Simulation summary

* Ag1 Co1 Cu1 Ti1 (space group Pmmm): MACE-MPA-0 (machine-learned potential) (remark: doubtful: it relaxed to a cell whose proportions differ from the given one's by over 8%) V/N 14.0 Å^3/atom
* Cu2 Ge1 O3 (space group Cc): SevenNet-l3i5 (machine-learned potential) (remark: doubtful: it relaxed to a cell whose proportions differ from the given one's by over 8%) V/N 13.2 Å^3/atom
* As3 Cd1 Cs1 O6 (space group R3): PBEsol V/N 19.9 Å^3/atom
* C10H10Cl6IN2P (space group C2/m): rVV10 V/N 14.6 Å^3/atom